LuPt2Ni in P4/mmm / r2SCAN / average volume per atom: 15.8 Å³ per atom
La3Ru2Ga3 in C2/m / PBEsol / Debye temperature ΘD from the average sound velocity: 243.4 K